Computed values

Formula & Symmetry & Method & Remark & Result \\
\hline
Al₂ScCNO & R-3m, #166 & SevenNet-l3i5+D3(BJ) (machine-learned potential) & - & elastic stiffness constant C44 116.2 GPa; polycrystalline Poisson's ratio ν (Hill average) 0.239; aggregate compressional wave velocity VP 9.668 km/s; transverse acoustic velocity vT in polycrystalline form 5.659 km/s; θD from elastic constants 839.3 K \\
AlCuAg & I4mm, #107 & r2SCAN & doubtful: it relaxed to a cell whose proportions differ from the given one's by over 8% & elastic stiffness constant C44 84.75 GPa \\
CaMg2Pd3 & P4/mmm & MACE-MPA-0 (machine-learned potential) & - & elastic stiffness constant C44 37.78 GPa; polycrystalline Poisson's ratio ν (Hill average) 0.339; aggregate compressional wave velocity VP 4.106 km/s; transverse acoustic velocity vT in polycrystalline form 2.029 km/s; θD from elastic constants 258.9 K \\
SnHf₂Mg & P4/mmm, #123 & PET-MAD-S 1.6 (machine-learned potential) & - & elastic stiffness constant C44 69.20 GPa; polycrystalline Poisson's ratio ν (Hill average) 0.257; aggregate compressional wave velocity VP 4.036 km/s; transverse acoustic velocity vT in polycrystalline form 2.308 km/s; θD from elastic constants 276.7 K \\
Zn₂Sc₂AsSbO₂ & P4mm, #99 & PET-MAD-S 1.6 (machine-learned potential) & - & elastic stiffness constant C44 7.87 GPa; polycrystalline Poisson's ratio ν (Hill average) 0.368 \\
Ca₂SrBaO₂Se₂ & P3m1, #156 & MACE-MPA-0 (machine-learned potential) & - & elastic stiffness constant C44 21.78 GPa; polycrystalline Poisson's ratio ν (Hill average) 0.313; aggregate compressional wave velocity VP 4.191 km/s; transverse acoustic velocity vT in polycrystalline form 2.187 km/s; θD from elastic constants 243.2 K \\
CuPtBa₂N & P4/mmm, #123 & MACE-MPA-0 (machine-learned potential) & - & elastic stiffness constant C44 12.14 GPa; polycrystalline Poisson's ratio ν (Hill average) 0.301; aggregate compressional wave velocity VP 3.225 km/s; transverse acoustic velocity vT in polycrystalline form 1.722 km/s; θD from elastic constants 193.2 K \\
AlRuMo₂ & P4mm, #99 & PET-OMAD-S (machine-learned potential) & - & elastic stiffness constant C44 62.59 GPa; polycrystalline Poisson's ratio ν (Hill average) 0.350; aggregate compressional wave velocity VP 5.944 km/s; transverse acoustic velocity vT in polycrystalline form 2.854 km/s; θD from elastic constants 391.5 K \\
Cr₃N₂ & R-3m, #166 & SevenNet-0 (machine-learned potential) & - & elastic stiffness constant C44 3.35 GPa; polycrystalline Poisson's ratio ν (Hill average) 0.473; aggregate compressional wave velocity VP 8.527 km/s; transverse acoustic velocity vT in polycrystalline form 1.925 km/s; θD from elastic constants 313.2 K \\
Hg4SSe3 & P-4m2 & PET-OMAD-S (machine-learned potential) & - & elastic stiffness constant C44 20.82 GPa; polycrystalline Poisson's ratio ν (Hill average) 0.379; aggregate compressional wave velocity VP 2.963 km/s; transverse acoustic velocity vT in polycrystalline form 1.308 km/s; θD from elastic constants 144.9 K \\
CuNi₂Co & R-3m, #166 & PET-OMat-S (machine-learned potential) & - & elastic stiffness constant C44 67.20 GPa; polycrystalline Poisson's ratio ν (Hill average) 0.304; aggregate compressional wave velocity VP 5.663 km/s; transverse acoustic velocity vT in polycrystalline form 3.004 km/s; θD from elastic constants 449.2 K \\
SnHgS2 & P-3m1 & PBEsol & - & elastic stiffness constant C44 5.33 GPa; polycrystalline Poisson's ratio ν (Hill average) 0.255 \\
Zr5Ru3 & P4/mmm & MACE-MPA-0 (machine-learned potential) & - & elastic stiffness constant C44 51.16 GPa; polycrystalline Poisson's ratio ν (Hill average) 0.342; aggregate compressional wave velocity VP 5.364 km/s; transverse acoustic velocity vT in polycrystalline form 2.627 km/s; θD from elastic constants 330.3 K \\
ZnAgSc₄ & P4/mmm, #123 & MACE-MPA-0 (machine-learned potential) & - & elastic stiffness constant C44 47.87 GPa; polycrystalline Poisson's ratio ν (Hill average) 0.272; aggregate compressional wave velocity VP 4.479 km/s; transverse acoustic velocity vT in polycrystalline form 2.506 km/s; θD from elastic constants 298.1 K \\
K₃CsS₂ & P-4m2, #115 & MACE-MPA-0 (machine-learned potential) & - & elastic stiffness constant C44 4.95 GPa; polycrystalline Poisson's ratio ν (Hill average) 0.306; aggregate compressional wave velocity VP 3.414 km/s; transverse acoustic velocity vT in polycrystalline form 1.804 km/s; θD from elastic constants 178.5 K \\
AlKC₂O₆ & R-3, #148 & SevenNet-0 (machine-learned potential) & - & elastic stiffness constant C44 16.40 GPa; polycrystalline Poisson's ratio ν (Hill average) 0.263; aggregate compressional wave velocity VP 6.217 km/s; transverse acoustic velocity vT in polycrystalline form 3.525 km/s; θD from elastic constants 512.1 K \\
La₄Sr₃O₉ & R32, #155 & MACE-MPA-0 (machine-learned potential) & - & elastic stiffness constant C44 22.93 GPa; polycrystalline Poisson's ratio ν (Hill average) 0.347; aggregate compressional wave velocity VP 4.965 km/s; transverse acoustic velocity vT in polycrystalline form 2.400 km/s; θD from elastic constants 301.5 K \\
HfCu₂MgTe₄ & I-42m, #121 & PET-OMat-S (machine-learned potential) & - & elastic stiffness constant C44 14.59 GPa; polycrystalline Poisson's ratio ν (Hill average) 0.375; aggregate compressional wave velocity VP 3.271 km/s; transverse acoustic velocity vT in polycrystalline form 1.463 km/s; θD from elastic constants 157.4 K \\
In₄AuNi & P4/mmm, #123 & PET-OMat-S (machine-learned potential) & - & elastic stiffness constant C44 28.68 GPa; polycrystalline Poisson's ratio ν (Hill average) 0.305; aggregate compressional wave velocity VP 3.286 km/s; transverse acoustic velocity vT in polycrystalline form 1.740 km/s; θD from elastic constants 205.6 K \\
Sr₂SeH₂ & I4/mmm, #139 & PET-MAD-S 1.6+D3(BJ) (machine-learned potential) & - & elastic stiffness constant C44 20.15 GPa; polycrystalline Poisson's ratio ν (Hill average) 0.239; aggregate compressional wave velocity VP 4.293 km/s; transverse acoustic velocity vT in polycrystalline form 2.515 km/s; θD from elastic constants 306.7 K \\
CaB₂HfO₆ & R-3c, #167 & SevenNet-l3i5 (machine-learned potential) & - & elastic stiffness constant C44 25.87 GPa; polycrystalline Poisson's ratio ν (Hill average) 0.322; aggregate compressional wave velocity VP 5.955 km/s; transverse acoustic velocity vT in polycrystalline form 3.053 km/s; θD from elastic constants 449.4 K \\
InCu₂BaS₄ & I-42m, #121 & PET-OMAD-S (machine-learned potential) & - & elastic stiffness constant C44 19.79 GPa; polycrystalline Poisson's ratio ν (Hill average) 0.338; aggregate compressional wave velocity VP 4.283 km/s; transverse acoustic velocity vT in polycrystalline form 2.119 km/s; θD from elastic constants 254.3 K \\
PtNb₂ & I4/mcm, #140 & PET-OMat-S (machine-learned potential) & - & elastic stiffness constant C44 76.24 GPa; polycrystalline Poisson's ratio ν (Hill average) 0.354; aggregate compressional wave velocity VP 4.986 km/s; transverse acoustic velocity vT in polycrystalline form 2.367 km/s; θD from elastic constants 303.5 K \\
BiAl₂Ni₃ & P-6m2, #187 & SevenNet-0 (machine-learned potential) & - & elastic stiffness constant C44 24.95 GPa; polycrystalline Poisson's ratio ν (Hill average) 0.358; aggregate compressional wave velocity VP 4.581 km/s; transverse acoustic velocity vT in polycrystalline form 2.157 km/s; θD from elastic constants 286.2 K \\
CsSbTe₂ & R-3m, #166 & PET-OMAD-S+D3(BJ) (machine-learned potential) & - & elastic stiffness constant C44 23.75 GPa; polycrystalline Poisson's ratio ν (Hill average) 0.290; aggregate compressional wave velocity VP 3.008 km/s; transverse acoustic velocity vT in polycrystalline form 1.635 km/s; θD from elastic constants 164.3 K \\
BaSrCu2As2 & P-3m1 & MACE-MPA-0 (machine-learned potential) & - & elastic stiffness constant C44 32.37 GPa; polycrystalline Poisson's ratio ν (Hill average) 0.215; aggregate compressional wave velocity VP 4.117 km/s; transverse acoustic velocity vT in polycrystalline form 2.482 km/s; θD from elastic constants 282.4 K \\
NiPt₂Ta & I4/mmm, #139 & SevenNet-l3i5 (machine-learned potential) & - & elastic stiffness constant C44 67.55 GPa; polycrystalline Poisson's ratio ν (Hill average) 0.389; aggregate compressional wave velocity VP 4.074 km/s; transverse acoustic velocity vT in polycrystalline form 1.737 km/s; θD from elastic constants 236.9 K \\
Ga₄Pt₃Sr & P4/mmm, #123 & PET-OMAD-S (machine-learned potential) & - & elastic stiffness constant C44 28.88 GPa; polycrystalline Poisson's ratio ν (Hill average) 0.405; aggregate compressional wave velocity VP 3.530 km/s; transverse acoustic velocity vT in polycrystalline form 1.409 km/s; θD from elastic constants 178.6 K \\
Ni₂TiSi & P6₃/mmc, #194 & PET-OMat-S (machine-learned potential) & - & elastic stiffness constant C44 85.28 GPa; polycrystalline Poisson's ratio ν (Hill average) 0.282; aggregate compressional wave velocity VP 6.987 km/s; transverse acoustic velocity vT in polycrystalline form 3.851 km/s; θD from elastic constants 549.5 K \\
BiTlLi₂O₄ & I-42m, #121 & PBEsol & - & elastic stiffness constant C44 18.16 GPa \\
ZnSnS₂ & P-3m1, #164 & PET-MAD-S 1.6 (machine-learned potential) & - & elastic stiffness constant C44 23.89 GPa; polycrystalline Poisson's ratio ν (Hill average) 0.361; aggregate compressional wave velocity VP 4.482 km/s; transverse acoustic velocity vT in polycrystalline form 2.092 km/s; θD from elastic constants 257.2 K \\
Zn₂HgCdSe₄ & P-42m, #111 & PET-OMat-S+D3(BJ) (machine-learned potential) & - & elastic stiffness constant C44 27.71 GPa; polycrystalline Poisson's ratio ν (Hill average) 0.341; aggregate compressional wave velocity VP 3.633 km/s; transverse acoustic velocity vT in polycrystalline form 1.785 km/s; θD from elastic constants 202.2 K \\